Within r2SCAN+rVV10, hexagonal Ba2IrPtBr (P-6m2, hexagonal) is found to have an atomic volume of 30 Å3/atom. Within GGA-PBEsol, rhombohedral Ba2PtGa (R3m, rhombohedral) is found to have a net magnetization of 0.0 μB/atom.